DFT results

At the rev-vdW-DF2 with HSE06 band edges level, substitutional Pb on the Ge site in rutile GeO$_2$ in P4$_2$/mnm (Δμ$_i$ = 0 for all elements, relative to the elemental phases) (remark: not checked against measurements) shows an energy of defect formation with the Fermi level at the gap centre of 4.42 eV and a favoured charge state with the Fermi energy at the middle of the band gap of 0.00 e.

According to RPBE, regular Al-O bonding site near the all-amorphous interface of Al$_2$O$_3$ on InGaZn$_4$O$_7$ (2.9 Å into the amorphous Al2O3 from interface 1, total charge 0, reaction: Al-O + H2O → Al-OH + H-O) (remark: one path at one site in one model; the bonds that change differ from those named; more than one step, with one saddle converged; not checked against measurements) has an E$_{TS}$ − E$_{IS}$ of 1.12 eV and a barrier height for the reverse reaction of 0.53 eV.

At the PW6B95-D3(BJ)//ωB97X-D3(BJ) level, the gas-phase reaction HfCpCl3 + Si(OCH3)(OSiH3)3 → Hf(OSi(OSiH3)3)CpCl2 + CH3Cl (second reactant: a molecular model of a methoxy group; surface modeled: silica) (remark: not checked against measurements) shows a ΔH‡ (298 K, singlet path, vs. separated reactants) of 164.2 kJ mol⁻¹.

At the rev-vdW-DF2//r2SCAN+rVV10 level, the reaction HfCp2Me2 → Hf(C5H5)2Me* + Me* (HfCp2Me2 = bis(cyclopentadienyl)dimethylhafnium) on a-Al$_2$O$_3$ with an OH site density of 7.2 sites/nm² (simulation cell cross-section 1.11 nm²) (remark: r2SCAN+rVV10 missed its lab check on barriers; includes a surface proton's move; one patch of a glass that a learned potential made; other bonds change too; the slab has a lower form) shows an activation barrier relative to the adsorbed state of 1.21 eV.

According to optB88-vdW//rev-vdW-DF2, atomic Si adsorbed on Si-terminated tetragonal WSi2(112) (remark: the same calculation in rev-vdW-DF2 missed its lab check) has a formation energy relative to SiH$_4$(g) and H$_2$(g) of 0.01 eV.

At the HSE06 hybrid DFT level, an Os interstitial in diamond cubic Si (total spin moment of 1 μB in the +1 charge state and 2 μB in the 0 charge state) (remark: such energies were too low in their lab check) shows a vertical photoluminescence energy for electron capture at charge +1 of 0.77 eV, a vertical photoionisation energy for electron release from charge state 0 of 0.81 eV, a vertical photoluminescence energy for hole capture at charge 0 of 0.33 eV and a vertical optical transition energy for hole ionization at q = +1 of 0.37 eV.

According to r2SCAN + transition-state theory with a kT/h prefactor, oxygen vacancy (V_O) close to the interface between amorphous HfO$_2$ and amorphous InGa$_3$Zn$_2$O$_8$ (2.0 Å into the amorphous HfO2 from interface 2, total charge +2, reaction: H in the O vacancy + H on a nearby anion → the vacancy + H2) (remark: one path at one site in one model; the reactants have a lower arrangement; not checked against measurements) has a lg(k$_f$/s⁻¹), ZPE-corrected, at 125 °C of 3.4 and a lg(k$_f$/s⁻¹), ZPE-corrected, at 400 °C of 7.5.

At the ωB97M-V//ωB97X-D3(BJ) level, the gas-phase dissociative ionization e⁻ + Ta(NEt)Br3 → TaBr3 + NEt⁺ (rearranged) + 2 e⁻ (remark: not checked against measurements; a ground state's spin is unsure) shows a thermodynamic energy threshold E$_{thr}$ at 0 K of 13.02 eV.

According to binary-encounter-Bethe (BEB) theory on Hartree-Fock orbitals with an ωB97M-V threshold, gaseous IrF(CO)3 (name: tricarbonylfluoroiridium) (remark: not checked against measurements; Hartree-Fock's electronic state may differ from DFT's) has a σ$_{ion}$ (total, electron impact, 10 eV) of 0.105 Å², a σ$_{ion}$ (total, electron impact, 12 eV) of 0.443 Å², a σ$_{ion}$ (total, electron impact, 15 eV) of 1.35 Å², a σ$_{ion}$ (total, electron impact, 20 eV) of 3.23 Å², a σ$_{ion}$ (total, electron impact, 30 eV) of 7.40 Å² and a σ$_{ion}$ (total, electron impact, 50 eV) of 11.6 Å².

At the HISS + transition-state theory with a kT/h prefactor level, a Si dangling bond (backed by two Si and one Ge, a centre of the Pb family) near the interface of SiO$_2$/Si$_{0.75}$Ge$_{0.25}$(001) strained to Si (0.9 Å into the Si0.75Ge0.25 from interface 1, total charge -1, reaction: Si-H + H in a bond of the channel → bare Si + H2) (remark: one path at one site in one model; the bonds that change differ from those named; the products have a lower arrangement; the same calculation in HSE06 missed its lab check) shows a log10 of the ZPE-corrected reverse rate constant in s⁻¹ at 125 °C of 2.6 and a log10 of the ZPE-corrected reverse rate constant in s⁻¹ at 400 °C of 7.1.

At the LAK on r2SCAN geometries level, an In atom (bonded to 5 O; 3.98 Å from the defect) at interstitial H (charge -1; as a hydroxyl; nearest metals Zn at 2.4 Å, Ga at 2.4 Å, Zn at 2.5 Å, In at 2.7 Å and In at 2.8 Å) in InGaZnO$_4$ in the amorphous state (remark: such values missed their lab check, which had only other elements; a learned potential made the glass; metals trap two of the electrons, and in HSE06 such forms are almost never as stable as charge +1) shows a quadrupole coupling constant C_Q of ¹¹⁵In of 231 MHz.

At the RPBE//rev-vdW-DF2 level, cyclo[CCCHCHCHCH]* → CHCHCHCHCC* on Mo(111) shows an E$_a$ from the adsorbed reactant of 0.72 eV.

According to HSE06 on r2SCAN geometries, an interstitial Al solute atom in hydrogen-containing amorphous silicon nitride (SiN:H, 20% H) (E$_F$ − E$_{VBM}$ = E$_g$/2) (remark: not checked against measurements; the glass is a bond-switching model; the guest binds to a flaw of the glass in some cells) has a most stable charge state of 1 e.

According to HISS, a vacant O site near the interface of (001)-oriented monoclinic HfO$_2$ on amorphous SiO$_2$ (m-HfO$_2$, 1.7 Å from interface 2, 3×Hf coordination) (remark: one site in one model; the same calculation in HSE06 missed its lab check) has a (+1/0) charge transition level above the VBM of monoclinic HfO$_2$ of 4.78 eV and a (0/-2) charge transition level above the VBM of monoclinic HfO$_2$ of 6.32 eV.

At the LAK on r2SCAN geometries level, an O vacancy (charge +1; the missing O was bonded to 1 In and 2 Ga; nearest metals Ga at 1.6 Å, Ga at 2.8 Å, In at 2.8 Å, In at 2.9 Å and Zn at 3.2 Å) in amorphous oxide with a metal composition of In:Ga:Zn = 1:2:1 (remark: not checked against measurements; a learned potential made the glass; this form is never the stable one in HSE06) shows an In, Ga and H hyperfine-induced ESR width (SD of the full spectrum about its centre) of 135.2 mT, a second-moment width √M$_2$ of the full In, Ga and H ESR hyperfine envelope omitting the nucleus with the largest share of M$_2$ of 17.0 mT and a spin PR (fraction of the ~170-atom supercell) of 0.024.

According to PW6B95-D3(BJ)//ωB97X-D3(BJ), the gas-phase reaction HfI4 + cyclo[OSiH2OSiH2] → Hf(OSiH2OSiH2I)I3 (second reactant: a molecular model of a siloxane ring of two Si; surface modeled: silica) (remark: not checked against measurements; the new group bends back onto the metal, which a surface may not allow; the bond is only partly broken in the product) has a H(products) − H(reactants) at 298 K of -126.4 kJ mol⁻¹.

According to r2SCAN+rVV10, O-covered Pt(111) at a coverage of 11.2 O atoms/nm², starting from the clean surface (0.80 nm^2 surface supercell) (remark: a rebuilt layer, which a real surface needn't reach; r2SCAN+rVV10's magnetism here may be an artefact) has a number of back bonds broken in the simulation cell of 11.

At the ωB97M-V//PBE0-D3(BJ) level, the gas-phase reaction Hf(OtBu)4 + HF → HfF(OtBu)3 + tBuOH (remark: not checked against measurements) shows a molar enthalpy of reaction, Δ_rH_m, at 298 K of -43.0 kJ mol⁻¹, a Gibbs free energy of reaction at 298 K and 1 bar of -43 kJ mol⁻¹, a Gibbs free energy of reaction at 500 K and 1 bar of -46 kJ mol⁻¹ and a Gibbs free energy of reaction at 700 K and 1 bar of -49 kJ mol⁻¹.

At the HSE06 on r2SCAN geometries level, a Zn atom (bonded to 3 O; to 4 O without the defect; 3.48 Å from the defect) at an O vacancy holding two H (charge 0; as two H on metals; the missing O was bonded to 3 In and 1 Zn; nearest metals In at 2.1 Å, Zn at 2.3 Å, In at 2.5 Å, In at 2.6 Å and Zn at 3.4 Å) in amorphous oxide with a metal composition of In:Ga:Zn = 1:1:2 (remark: such values missed their lab check; a learned potential made the glass; includes a lasting rearrangement of the glass) shows a zinc-67 quadrupolar coupling C_Q of 62.5 MHz.

According to B2GP-PLYP-D3(BJ)//ωB97X-D3(BJ), the gas-phase dissociative ionization e⁻ + AlCl(SH) → AlCl + SH⁺ + 2 e⁻ (remark: not checked against measurements) has a thermodynamic energy threshold E$_{thr}$ at 0 K of 12.30 eV.

According to r2SCAN meta-GGA, an In atom (bonded to 4 O; to 5 O without the defect; 3.00 Å from the defect) at an O vacancy (charge +2; the missing O was bonded to 1 In, 1 Ga and 1 Zn; nearest metals Zn at 2.3 Å, Ga at 2.7 Å, In at 3.0 Å, In at 3.1 Å and Ga at 3.4 Å) in amorphous oxide with a metal composition of In:Ga:Zn = 2:1:2 (remark: not checked against measurements; a learned potential made the glass; without the cell's charged background, about 0.2 eV higher per unit of positive charge; with the core hole its sign may differ) has an In 1s binding energy shift without final-state effects, relative to the In average in the defect-free film of 0.10 eV and an In 1s binding energy shift without final-state effects, relative to the same atom in the absence of the defect of 0.11 eV.

According to r2SCAN meta-GGA, an In atom (bonded to 7 O; to 6 O without the defect; 3.48 Å from the defect) at an O vacancy holding one H (charge -1; as H on metal; the missing O was bonded to 1 In and 2 Zn; nearest metals Zn at 1.9 Å, Zn at 2.2 Å, In at 2.4 Å, In at 2.8 Å and Zn at 3.1 Å) in amorphous In-Ga-Zn oxide (In:Ga:Zn = 2:1:3) (remark: not checked against measurements; a learned potential made the glass; it may ionize in a larger cell; metals trap two of the electrons, and in HSE06 such forms are almost never as stable as charge +1; without the cell's charged background, about 0.2 eV higher per unit of positive charge; with the core hole its sign may differ) has an In 1s binding energy shift without final-state effects, relative to the In average in the defect-free film of 0.26 eV and an In 1s binding energy shift without final-state effects, relative to the same atom in the absence of the defect of 0.20 eV.

According to transition-state theory on ωB97M-V//r2SCAN+rVV10, the reaction O-H* + SiH3Me → O-SiH2Me* + H2 (SiH3Me = methylsilane) on methylated amorphous SiO2 (a model of SiOCH), with 2.8 Si-CH3 and 1.4 OH per nm² (1.45 nm² cell, gas at 10 Pa) (remark: r2SCAN+rVV10 missed its lab check on sticking probabilities; one patch of a glass that a learned potential made; the slab may have a lower form) has a common logarithm of the net per-site reaction rate in s⁻¹ at 150 °C, competition from other reactions ignored of -14.6, a common logarithm of the net per-site reaction rate in s⁻¹ at 250 °C, competition from other reactions ignored of -11.7, a common logarithm of the net per-site reaction rate in s⁻¹ at 350 °C, competition from other reactions ignored of -9.7 and a common logarithm of the net per-site reaction rate in s⁻¹ at 450 °C, competition from other reactions ignored of -8.2.

According to scalar-relativistic ωB97M-V, an isolated neutral Ge–Tc atom pair (lowest-energy electronic solution found, head-on encounter, energy as E$_{CM}$) (remark: not checked against measurements) has a minimum internuclear distance at a collision energy of 1000 eV of 0.618 angstrom and a minimum internuclear distance at a collision energy of 3000 eV of 0.445 angstrom.

According to PBE0-D3(BJ)//ωB97X-D3(BJ), the gas-phase ligand exchange TiF4 + AlH3 → TiHF3 + AlH2F (remark: not checked against measurements) has a H(products) − H(reactants) at 298 K of 13.4 kJ mol⁻¹.

At the LDA + Landauer transport level, the fcc Cu(111) / D022 Al3V(112) junction (listed from the bottom up, matched at 19:4 surface cells, strained by up to 2%, each crystal's close-packed rows turned from the last one's by 23°) (remark: the same calculation in r2SCAN missed its lab check on sharp joins of pure metals; an idealized interface; sensitive to the cell, as the crystal has few channels; its magnetic state is unsure) shows a spin-up areal resistance of 18.4 fΩ m² and a specific resistance, ↓ spin channel only of 18.3 fΩ m².

At the r2SCAN meta-GGA level, a freestanding (110) thin film (t = 1.41 nm) of cubic Nb in Im$\bar{3}$m (6 monolayers) (remark: this method missed its lab check on elements' work functions) shows a Φ of 4.57 eV.

At the ωB97M-V//r2SCAN+rVV10 level, EtSH adsorbed on hydroxylated hexagonal La2O3(0001), with 10.0 OH per nm² (coverage 0.83 per nm², reacted: split into C2H5S (on La) and H (on O), 1 S-H bond opened) (remark: not checked against measurements; one of several forms of this termination; the surface is metastable, as it has a lower form; other products may be lower) shows a ΔE$_{ads}$, reactive, from the gas phase (exothermic < 0) of -1.09 eV.

At the rev-vdW-DF2//r2SCAN+rVV10 level, the reaction [C4H9S]* + TiCl4 → Cl* + [C4H9S]TiCl3 at a full inhibitor layer of butanethiol (bound by BuSH → C4H9S* + ½ H2; 5.7 per nm²), less one molecule per cell, on bare ruthenium(0001) (simulation cell cross-section 1.57 nm²) (remark: not checked against measurements; the separated products may be too high) shows a ΔE, separated reactants → separated products of 1.23 eV.

At the r2SCAN+rVV10 level, the reaction P-O + NH3 → P-NH2 + H-O of one molecule with one P-O bond in phosphosilicate glass (PSG) with P:Si = 1:8 (Si$_{32}$P$_4$O$_{74}$ model) (one typical site, d(P–O) = 1.56 Å, ∠P–O–Si = 143°, attacked P coordination 4 O, leaving O coordination 1 P + 1 Si) (remark: this method missed its lab check on reaction energies; the glass is a bond-switching model) shows a product-state energy with the free molecule plus empty glass as the zero of energy (negative = more stable) of -0.05 eV.

According to rev-vdW-DF2, CCHCHCHC(ads) → CCHCCHC(ads) + H(ads) on the Ni(111) surface (remark: this method missed its lab check) has an E$_a$ from the adsorbed reactant of 1.23 eV.

According to r2SCAN+rVV10, a Cl atom (in Cl4Mo; bonded to Mo, and to Al and Ru of the surface) of reacted MoCl5 (split into Cl4Mo (on Al and Ru) and Cl (on Al and Ru)) on bare RuAl(110) surface (adsorption density 1.00 nm⁻²) (remark: other products may be lower) has a Cl-Mo bond distance of 2.53 angstrom, a Cl(adsorbate)-Al(surface) bond distance of 2.52 angstrom, a Cl(adsorbate)-Ru(surface) bond distance of 2.77 angstrom and a vertical distance above the highest heavy atom of the adsorbate-free surface of 2.3 angstrom.